Computed values

At the r2SCAN+rVV10 level, Br1 Cs1 Cu4 Hf8 P4 Se4 Si8 in Cmmm shows a ⟨γ⟩_Wulff of 0.43 J/m², a dominant facet family's share of the equilibrium crystal shape (ECS) area of 83 % and a Wulff shape flatness of 7.99.
At the r2SCAN meta-GGA level, rock-salt tantalum(IV) carbide shows a ⟨γ⟩_Wulff of 1.68 J/m², a dominant facet family's share of the equilibrium crystal shape (ECS) area of 100 %, a Wulff shape flatness of 1, an elongation of the equilibrium morphology of 1 and a formation energy of a 5-nanometer particle of -0.507 eV per atom. Measurements on TaC (phase not stated) find a mean surface energy of 1.29 J/m² (1373 K).
At the r2SCAN meta-GGA level, Cs1 Sb4 Ta12 W14 in P4/mmm shows a ⟨γ⟩_Wulff of 0.60 J/m², a dominant facet family's share of the equilibrium crystal shape (ECS) area of 80 %, a Wulff shape flatness of 8.07, an elongation of the equilibrium morphology of 1 and a formation energy of a 5-nanometer particle of 0.052 eV per atom.
At the r2SCAN+rVV10 level, Bi4TeI in P-3m1 shows a ⟨γ⟩_Wulff of 0.30 J/m², a dominant facet family's share of the equilibrium crystal shape (ECS) area of 53 %, a Wulff shape flatness of 2.84, an elongation of the equilibrium morphology of 1, a degree of sphericity of the equilibrium crystal habit of 0.78 and a formation energy of a 5-nanometer particle of -0.076 eV per atom.
According to r2SCAN+rVV10, Ag2ZnSiSe4 in I-4 (face: (0 0 1)) has a ⟨γ⟩_Wulff of 0.49 J/m², a dominant facet family's share of the equilibrium crystal shape (ECS) area of 67 %, a Wulff shape flatness of 1, an elongation of the equilibrium morphology of 1.14, a degree of sphericity of the equilibrium crystal habit of 0.92 and a formation energy of a 5-nanometer particle of -0.351 eV per atom.
At the r2SCAN meta-GGA level, C1 Pa1 Si2 V2 in P4/mmm shows a ⟨γ⟩_Wulff of 2.31 J/m², a dominant facet family's share of the equilibrium crystal shape (ECS) area of 29 %, a Wulff shape flatness of 1.21, an elongation of the equilibrium morphology of 1, a degree of sphericity of the equilibrium crystal habit of 0.96 and a formation energy of a 5-nanometer particle of -0.424 eV per atom.
According to r2SCAN meta-GGA, CsIr2Ge2 in I4/mmm has a ⟨γ⟩_Wulff of 0.64 J/m², a dominant facet family's share of the equilibrium crystal shape (ECS) area of 55 %, a Wulff shape flatness of 2.77, an elongation of the equilibrium morphology of 1, a degree of sphericity of the equilibrium crystal habit of 0.79 and a formation energy of a 5-nanometer particle of -0.163 eV per atom.
According to r2SCAN+rVV10, Ga3 In1 Sb17 in P3m1 has a ⟨γ⟩_Wulff of 0.45 J/m², a dominant facet family's share of the equilibrium crystal shape (ECS) area of 33 %, a Wulff shape flatness of 1.34, an elongation of the equilibrium morphology of 1, a degree of sphericity of the equilibrium crystal habit of 0.91 and a formation energy of a 5-nanometer particle of 0.092 eV per atom.
At the r2SCAN meta-GGA level, Be1 K2 S4 Si1 in P2/c shows a ⟨γ⟩_Wulff of 0.19 J/m², a dominant facet family's share of the equilibrium crystal shape (ECS) area of 41 %, a Wulff shape flatness of 1.25, an elongation of the equilibrium morphology of 3.55, a degree of sphericity of the equilibrium crystal habit of 0.74 and a formation energy of a 5-nanometer particle of -1.225 eV per atom.
According to r2SCAN meta-GGA, Li2Ti2Ge2O9 in P-3c1 (face: (0 0 1)) has a ⟨γ⟩_Wulff of 0.64 J/m², a dominant facet family's share of the equilibrium crystal shape (ECS) area of 50 %, a Wulff shape flatness of 2.64, an elongation of the equilibrium morphology of 1, a degree of sphericity of the equilibrium crystal habit of 0.76 and a formation energy of a 5-nanometer particle of -2.410 eV per atom.
According to r2SCAN+rVV10, H3 Ta4 in I-43d (face: (1 0 0)) (remark: with most of the surface rearranged) has a ⟨γ⟩_Wulff of 2.44 J/m², a Wulff shape flatness of 1, an elongation of the equilibrium morphology of 1, a degree of sphericity of the equilibrium crystal habit of 0.96, a formation energy of a 5-nanometer particle of 0.000 eV per atom and a contribution of {100} to the surface area of the equilibrium crystal shape (ECS) of 0.0 %.
According to r2SCAN meta-GGA, N21 Y17 Zr2 in P4/mmm has a ⟨γ⟩_Wulff of 0.59 J/m², a dominant facet family's share of the equilibrium crystal shape (ECS) area of 63 %, a Wulff shape flatness of 3.5, a degree of sphericity of the equilibrium crystal habit of 0.67 and a formation energy of a 5-nanometer particle of -1.736 eV per atom.
According to r2SCAN meta-GGA, La3 Ni4 Sc1 in Pmm2 has a ⟨γ⟩_Wulff of 0.84 J/m², a dominant facet family's share of the equilibrium crystal shape (ECS) area of 38 %, a Wulff shape flatness of 1.58, an elongation of the equilibrium morphology of 1.07, a degree of sphericity of the equilibrium crystal habit of 0.89 and a formation energy of a 5-nanometer particle of -0.128 eV per atom.
According to r2SCAN+rVV10, Rb2 Si1 Te3 in C2/m has a ⟨γ⟩_Wulff of 0.20 J/m², a dominant facet family's share of the equilibrium crystal shape (ECS) area of 43 %, a Wulff shape flatness of 1.26, an elongation of the equilibrium morphology of 1.17, a degree of sphericity of the equilibrium crystal habit of 0.90 and a formation energy of a 5-nanometer particle of -0.722 eV per atom.
At the rev-vdW-DF2 level, tantalum(IV) telluride in C2/m shows a ⟨γ⟩_Wulff of 0.45 J/m², a dominant facet family's share of the equilibrium crystal shape (ECS) area of 40 %, a Wulff shape flatness of 1.96, an elongation of the equilibrium morphology of 1.08, a degree of sphericity of the equilibrium crystal habit of 0.85 and a formation energy of a 5-nanometer particle of -0.231 eV per atom.
At the r2SCAN+rVV10 level, Cu29 S4 in P4mm shows a ⟨γ⟩_Wulff of 0.93 J/m², a dominant facet family's share of the equilibrium crystal shape (ECS) area of 51 %, a Wulff shape flatness of 2.69, an elongation of the equilibrium morphology of 1, a degree of sphericity of the equilibrium crystal habit of 0.79 and a formation energy of a 5-nanometer particle of 0.065 eV per atom.
At the r2SCAN+rVV10 level, lithium gallium disulfide in P-4m2 (face: (0 0 1)) shows a ⟨γ⟩_Wulff of 0.70 J/m², a dominant facet family's share of the equilibrium crystal shape (ECS) area of 74 %, a Wulff shape flatness of 1.24, an elongation of the equilibrium morphology of 1, a degree of sphericity of the equilibrium crystal habit of 0.91 and a formation energy of a 5-nanometer particle of -1.059 eV per atom.
According to r2SCAN+U+rVV10, Li2 Ni4 O5 in P-3m1 has a ⟨γ⟩_Wulff of 0.97 J/m², a dominant facet family's share of the equilibrium crystal shape (ECS) area of 57 %, a Wulff shape flatness of 2.18, an elongation of the equilibrium morphology of 1, a degree of sphericity of the equilibrium crystal habit of 0.76 and a formation energy of a 5-nanometer particle of -1.354 eV per atom.
At the r2SCAN meta-GGA level, As1 B1 Fe2 Mn2 Sb1 in P4/m shows a ⟨γ⟩_Wulff of 0.81 J/m², a dominant facet family's share of the equilibrium crystal shape (ECS) area of 71 %, a Wulff shape flatness of 1, an elongation of the equilibrium morphology of 1.67, a degree of sphericity of the equilibrium crystal habit of 0.84 and a formation energy of a 5-nanometer particle of -0.064 eV per atom.
According to r2SCAN meta-GGA, tetragonal pentatantalum trisilicide (face: (0 0 1)) has a ⟨γ⟩_Wulff of 2.54 J/m², a dominant facet family's share of the equilibrium crystal shape (ECS) area of 45 %, a Wulff shape flatness of 1, an elongation of the equilibrium morphology of 1.01, a degree of sphericity of the equilibrium crystal habit of 0.96 and a formation energy of a 5-nanometer particle of -0.355 eV per atom.
According to r2SCAN meta-GGA, Al1 O10 V1 W2 in P-4 has a ⟨γ⟩_Wulff of 0.48 J/m², a dominant facet family's share of the equilibrium crystal shape (ECS) area of 51 %, a Wulff shape flatness of 3.3, an elongation of the equilibrium morphology of 1, a degree of sphericity of the equilibrium crystal habit of 0.75 and a formation energy of a 5-nanometer particle of -2.444 eV per atom.
At the r2SCAN+U level, molybdic anhydride in P6$_{3}$/m shows a ⟨γ⟩_Wulff of 0.27 J/m², a dominant facet family's share of the equilibrium crystal shape (ECS) area of 58 %, a Wulff shape flatness of 1, an elongation of the equilibrium morphology of 1.65, a degree of sphericity of the equilibrium crystal habit of 0.90 and a formation energy of a 5-nanometer particle of -1.819 eV per atom.
According to r2SCAN meta-GGA, BaCu3 in R-3m has a ⟨γ⟩_Wulff of 0.78 J/m², a dominant facet family's share of the equilibrium crystal shape (ECS) area of 34 %, a Wulff shape flatness of 1.09, an elongation of the equilibrium morphology of 1, a degree of sphericity of the equilibrium crystal habit of 0.95 and a formation energy of a 5-nanometer particle of 0.103 eV per atom.
At the r2SCAN+rVV10 level, Ir2 Na1 Ni8 Si2 Sr6 Zn3 in P-3m1 shows a ⟨γ⟩_Wulff of 0.61 J/m², a dominant facet family's share of the equilibrium crystal shape (ECS) area of 66 %, a Wulff shape flatness of 3.55, an elongation of the equilibrium morphology of 1, a degree of sphericity of the equilibrium crystal habit of 0.69 and a formation energy of a 5-nanometer particle of -0.127 eV per atom.